Rh-Pt compound Rh2Pt (space group I4/mmm), (1 0 1) surface, 10.5 Å film by DFT (r2SCAN) → specific surface energy 2.32 J m-2
B2 LaAg (1 1 0), 8.0 Å film by DFT (r2SCAN) → specific surface energy 0.83 J m-2